Simulation summary

| crystal | space group | functional | result |
|---|---|---|---|
| MnAu3S4 | No. 121 | hybrid DFT (HSE06) | magnetization M 0.39 μB/atom |
| ZrZnIn | P63/mmc | DFT (r2SCAN) | atomic volume 19.4 Å³/atom |